Simulation summary

r2SCAN+rVV10 predicts that the etch step (*O)2HfF2 + H2O(g) → (*O)HfF2(OH) + *OH (H2O breaking the Hf-O back bond; once the site has reacted with 1 HF; Hf in place of the reacting Si atom; the site also has a dative bond to *OH) on α-cristobalite SiO2(101) with 4.9 single silanols per nm² (1.63 nm² cell) (remark: charges from the smooth valence density) has a total QTAIM charge of the gas-derived atoms with the reaction products adsorbed of 0.09 e.
RPA@PBEsol//r2SCAN+rVV10 gives H₂S on Si(111) terminated by one F atom per surface Si atom (undissociated, 0.87 molecules/nm²) (remark: not checked against measurements; an idealized termination) an adsorption energy (negative if bound) of -0.05 eV.
r2SCAN+rVV10 on rev-vdW-DF2 geometries gives an ordered monolayer of the phosphonic acid C8H19O3P (R-PO(OH)2 → RPO3H* + H*, R = octyl, H* on a surface anion) on bare monoclinic HfO2(001) (remark: this kind of calculation missed its lab check; at one density or more, protons moved, so the layer isn't quite the equation's product; at one density or more, includes a rearrangement of the surface) a preferred areal density based on per-molecule energy (2.53 versus 3.79) of 2.53 molecules/nm².
r2SCAN+rVV10 predicts that antipolar orthorhombic (Pbca) ZrO2 with Gd on 3.12% of the cation sites, Sc on 3.12% of the cation sites and compensating vacancies on 1.56% of the O sites (stress-free, one quasi-random Zr30GdScO63 cell) has an effective CN of O of 3.4 and an average bond length lav of O of 2.147 angstrom.
r2SCAN+rVV10 predicts that Y single atom on pristine 2D hexagonal bilayer SiO₂, free-standing (remark: this method missed its lab check) has a −ΔE_ads at the most stable site, relative to the free atom of 1.47 eV and a formation energy at the most stable site, referenced to bulk Y of 2.87 eV.
HSE06 on r2SCAN+rVV10 geometries predicts that Ga–Sc co-doped polar o-phase ZrO₂ (Pca2_1) with Ga on 3.12% and Sc on 3.12% of cation sites, compensated by vacancies on 1.56% of O sites (fully relaxed, one Zr₃₀GaScO₆₃ SQS, lowest unconstrained polarization switching pathway found for 32 f.u.) (remark: not checked against measurements) has a transition-state energy for polarization switching, relative to the initial polar state of 27.9 meV per formula unit.
DFT-r2SCAN predicts that a Zn atom (bonded to 4 O; 3.24 Å from the defect) at an O vacancy holding one H (charge -1; as H on metal; the missing O was bonded to 3 In and 1 Ga; nearest metals Ga at 1.5 Å, Zn at 1.9 Å, Ga at 2.2 Å, Zn at 3.2 Å and Ga at 3.3 Å) in amorphous InGaZnO4 (remark: not checked against measurements; a learned potential made the glass; metals trap two of the electrons, and in HSE06 such forms are almost never as stable as charge +1; without the cell's charged background, about 0.2 eV higher per unit of positive charge; with the core hole its sign may differ) has an initial-state Zn 1s core-level binding energy shift relative to the Zn average in the defect-free film of 0.59 eV and a defect-induced initial-state shift in the Zn 1s binding energy of the same atom of -0.15 eV.
RPBE ΔSCF on r2SCAN+rVV10 geometries predicts that a surface Mo atom (bonded to H and 10 Mo, and to C of the adsorbate; level with the adsorbate-free surface's top heavy atom) beside reacted AlEt3 (split into C4H10Al (on Mo) and C2H5 (on Mo)) on adsorbate-free Mo (110) facet (coverage = 0.89/nm2) (remark: its lab check passed, but had no case like this; other products may be lower) has a Mo 3d5/2 core-level binding energy (CLBE, Fermi-level reference, aligned to one measured peak) of 227.74 eV and a molybdenum 3d5/2 core-electron binding energy shift (ΔCEBE) from the same level in the substrate of -0.15 eV.
rev-vdW-DF2 gives the reaction RuO4* → RuO3* + O* on Al-terminated RuAl(100) precovered with 16.7 O per nm² (lateral cell area: 1.07 nm²) (remark: this method missed its lab check on clean surfaces' barriers; the surface itself rearranges; the layer rearranges into a lower form than its reference; an adsorbed state may be short-lived; the layer has a lower arrangement that the search missed; a reactant or product has no intact minimum) an ETS − E(separately adsorbed products) of 2.52 eV.
r2SCAN-D4//ωB97X-D3(BJ) predicts that the gas-phase dissociative electron attachment e⁻ + ScCl2(NHMe) → ScCl2 + NHMe⁻ (remark: not checked against measurements) has a 0 K thermochemical threshold energy of 3.78 eV.
rev-vdW-DF2 gives the reaction TaBr₅* + AlH₂* → TaBr₄* + AlH₂Br* on the Al-terminated Al₃Ta(110) surface (remark: this method puts whole depositions too far uphill) a reaction energy with each species adsorbed separately of -1.68 eV.
DFT-PBEsol gives Ti substituting for W at the (211) twin boundary in C11b WSi2 (one solute atom per 0.85 nm²) (remark: not checked against measurements) a Rice-Wang change in work of separation per solute atom, solute at its most stable site on either fracture surface (negative if embrittling) of -0.17 eV.
optB88-vdW//rev-vdW-DF2 predicts that the Si₂H₆ adsorbate on a Mo/Si-terminated (110) slab of tetragonal MoSi₂ (remark: the same calculation in rev-vdW-DF2 missed its lab check on binding energies; an adsorbate has partly split) has a G_ads (harmonic), 10 Pa, 200 °C of -0.65 eV, a G_ads (harmonic), 10 Pa, 300 °C of -0.39 eV and a G_ads (harmonic), 10 Pa, 400 °C of -0.12 eV.
r2SCAN with semicore states predicts that an O atom (bonded to 1 Ga and 2 Zn at 1.80 to 1.97 Å) in a-InGaZnO (In:Ga:Zn = 1:1:2) (no defects, quench #1) (remark: such values missed their lab check; a learned potential made the glass) has a nuclear quadrupole coupling constant C_Q of ¹⁷O of 3.31 MHz.
HISS gives a Si dangling bond (backed by three Si, a model of the Pb1 centre) near the interface of model 4 of the SiO₂/Si(001) interface (0.8 Å from interface 2 on the Si side) (remark: one site in one model; the same calculation in HSE06 failed its lab check) an effective electron correlation energy, U_eff, of the defect in charge state 0 of 1.35 eV.
scalar-relativistic Hartree-Fock gives an isolated pair of neutral F and Al atoms (lowest electronic state found, head-on collision, by centre-of-mass energy) (remark: not checked against measurements) a distance of closest approach at 1000 eV of 0.3231 angstrom and a distance of closest approach at 3000 eV of 0.1919 angstrom.
ωB97M-V//r2SCAN+rVV10 predicts that the reaction Ba* + 2 F* + CH4(g) → Ba vacancy + BaF(CH3)(g) + HF(g) at a top Ba atom (originally bonded to 7 F) on BaF₂(111) surface (A = 1.48 nm² per surface cell) (remark: r2SCAN+rVV10 missed its lab check on which materials etch) has an overall reaction energy per atom removed of 9.06 eV.
scalar-relativistic LDA predicts that the isolated neutral Ga–Y diatomic system (lowest-energy state found, with respect to the isolated atoms) (remark: not checked against measurements) has an energy relative to the separated atoms at R = 0.3 Å of 7781.3 eV, an energy relative to the separated atoms at R = 0.35 Å of 5229.9 eV, an energy relative to the separated atoms at R = 0.4 Å of 3642.6 eV, an energy relative to the separated atoms at R = 0.45 Å of 2591.8 eV, an energy relative to the separated atoms at R = 0.5 Å of 1902.2 eV and an energy relative to the separated atoms at R = 0.6 Å of 1057.9 eV.
binary-encounter-Bethe (BEB) theory on Hartree-Fock orbitals with an ωB97M-V threshold predicts that gaseous SiF4(thf) (name: tetrafluoro(tetrahydrofuran)silicon) (remark: not checked against measurements) has a σ_ion (total, electron impact, 12 eV) of 0.0861 Å², a σ_ion (total, electron impact, 15 eV) of 0.579 Å², a σ_ion (total, electron impact, 20 eV) of 2.68 Å², a σ_ion (total, electron impact, 30 eV) of 7.87 Å², a σ_ion (total, electron impact, 50 eV) of 13.4 Å² and a σ_ion (total, electron impact, 70 eV) of 15.4 Å².
ωB97M-V//ωB97X-D3(BJ) predicts that anion dissociation (CF₂I⁻ → CFI + F⁻, gas phase) (remark: not checked against measurements) has a fragmentation energy at 0 K of 3.36 eV.
r2SCAN+rVV10 gives Al dopant on the Hf site at the 180° (010) domain wall in orthorhombic Pca2_1 Hf₀.₅Zr₀.₅O₂ (with the tetragonal pattern reversed and the polar layers in register, which is locally Pbca, cations ordered in planes that alternate along c, at +1% biaxial strain across the polar axis, charge -1, defect at (0, 0, 0) of the non-polar parent's cell, one defect per 53 Å² of wall) a d_min(Al) at the lowest-energy domain-wall site of 1.89 angstrom, a net atomic charge of Al from Bader analysis, most stable site at the DW of 2.59 e, a d_min(Al) in the preferred domain of 1.89 angstrom and a QTAIM (Bader) net charge of Al in its favored domain of 2.59 e.
DFT-PBEsol gives the band of the bend of NH bonded to two Si (one mode per cell) at the reacting site after the step N-MoF5* + N2H4 → N-MoF4(NHNH2)* + HF (earlier: MoF6 binds at N-H and loses F as HF; one surface proton had also moved) on β-Si₃N₄(0001) (NH₂: 6.0 nm⁻², NH: 6.0 nm⁻²) (A_cell = 1.5 nm²) (remark: not checked against measurements; the product may have lower forms) an IIR per cell (E ⊥ surface) of 2.0 km/mol.
HSE06 on r2SCAN geometries gives a Zn atom (bonded to 4 O; 3.35 Å from the defect) at an O vacancy holding one H (charge +1; as H on metal; the missing O was bonded to 1 In, 1 Ga and 1 Zn; nearest metals Zn at 1.8 Å, Ga at 2.0 Å, In at 2.7 Å, Zn at 3.3 Å and Zn at 3.4 Å) in a-InGaZnO (In:Ga:Zn = 5:1:6) (remark: such values missed their lab check; a learned potential made the glass) a nuclear quadrupole coupling constant C_Q of ⁶⁷Zn of 23.1 MHz.
r2SCAN+rVV10 gives a S_{P} center in zinc-blende indium phosphide in F4̄3m a Bader charge of the S atom in charge state +1 of -0.99 e.
DFT-r2SCAN gives a Ga atom (bonded to 4 O; 3.27 Å from the defect) at an O vacancy (charge 0; the missing O was bonded to 3 Ga; nearest metals Ga at 1.3 Å, Ga at 1.7 Å, Ga at 3.0 Å, Ga at 3.2 Å and Ga at 3.3 Å) in non-crystalline Ga₂O₃ (remark: not checked against measurements; a learned potential made the glass; includes a lasting rearrangement of the glass; with the core hole its sign may differ) an initial-state Ga 1s core-level binding energy shift relative to the Ga average in the defect-free film of 0.06 eV and a defect-induced initial-state shift in the Ga 1s binding energy of the same atom of 0.04 eV.
PBE0-D3(BJ)/SMD//B3LYP-D4 gives the reaction in which H₂O₂ in water oxidizes the gallium–antimony bond of the GaSb model cluster Ga(OH)₂(H₂O)-SbH₂ (3 additional explicit water molecules, 1 M etchant, stepwise oxidation) (remark: this method missed its lab check; the change with temperature is unreliable; B3LYP-D4 and ωB97M-V disagree, so the saddle may be misplaced; the metal has fewer neighbors than in many solids, so may react far more easily than its film; the metal may hold too few waters; ωB97M-V's barriers on metals are below measured ones) a log10 of the pseudo-first-order Eyring rate constant per bond in s⁻¹ at 80 °C and 1 mol/L etchant of -1.4.
scalar-relativistic LDA predicts that a free pair of neutral beryllium atoms (vs. Ecm, classical scattering on the repulsive part of V(r), lowest state found) (remark: not checked against measurements) has a transport cross section at 100 eV of 0.800 Å², a transport cross section at 300 eV of 0.323 Å², a transport cross section at 1000 eV of 0.0933 Å² and a transport cross section at 3000 eV of 0.0228 Å².
LAK on r2SCAN geometries gives Ga-substituted SiGe (F-43m, 0.926% Ga occupancy on the Ge site, 2.2×10²⁰ cm⁻³) (ordered alloy phase, periodic dopants in the neutral charge state, undoped r2SCAN lattice vectors, spin-orbit effects omitted) (remark: the same calculation in HSE06 missed its lab check) a hole optical effective mass of 0.308 mₑ and a bare plasma energy of 0.985 eV.
BEEF-vdW on rev-vdW-DF2 geometries predicts that an ordered monolayer of the thiol C11H25NS (R-SH → RS* + H*, R = 11-aminoundecyl, H* on a surface anion) on clean α-Al₂O₃(0001) surface (2.56 molecules/nm², 1 per cell) (remark: this kind of calculation missed its lab check; such changes were mostly too negative) has a vacuum level shift ΔE_vac on coating, excluding band bending of -0.12 eV.
LDA on r2SCAN+rVV10 geometries gives Y in place of Hf paired with a vacancy of O at the 180° domain wall on (010) in polar orthorhombic (Pca21) Hf0.5Zr0.5O2 (with the tetragonal pattern kept and the polar layers in register, cations ordered in planes that alternate along c, charge +1, defect at (0, 0, 0) and (0.25, -0.25, 0.25) of the non-polar parent's cell, 3-fold O site, one defect per 53 Å² of wall, wall moving with oxygen staying in its cation tetrahedron) (remark: not checked against measurements) a domain-wall motion barrier without the defect, for the same wall area of 0.080 eV.
r2SCAN-D4//PBE0-D3(BJ) predicts that the gas-phase reaction Hf(iPr)4 → HfH(iPr)3 + propene (remark: not checked against measurements) has a molar enthalpy of reaction, Δ_rH_m, at 298 K of 110.4 kJ/mol.
DFT (LDA) gives layered h-GaN (constrained flat) doped with 8.33 cat.% Mg and with O on 8.33% of the anion sites (unstressed, disorder represented by a single Ga₄₄Mg₄N₄₄O₄ quasirandom cell) (remark: not checked against measurements) an a-axis lattice parameter of 3.299 angstrom and a lattice parameter c of 4.613 angstrom.